Calculated properties

Compound	Space group	Method	Remark	Result
HgFeRh$_4$Al$_2$	P4/mmm	N12	-	volume 14.2 Å³/atom
SrLaCd$_2$Si$_2$	Pmma	TM	-	calculated band gap 0.00 eV
TaPd$_2$Ni	I4/mmm	EAM (force field)	doubtful: it relaxed to a cell whose proportions differ from the given one's by over 8%	shear modulus (Hill average) 35.98 GPa; Young's modulus (Hill average) 102.2 GPa; elastic constant C11 258.0 GPa; elastic constant C12 254.0 GPa; elastic constant C13 165.2 GPa; elastic constant C33 252.4 GPa
Mg$_5$OSe$_4$	Immm	DFT (PBEsol)	-	mean electron mass 0.17 m_e